Calculated properties

Within PBEsol, FePt2Sb (space group I4/mmm, #139) (on the lattice of FeRh2Sb) is found to have a minimum optical phonon frequency ω_min at the Γ point (imaginary modes negative) of 67.14 1/cm.

Sc6TaO12 (space group R-3) was studied in HSE03, where its calculated band-gap energy equals 0.00 eV.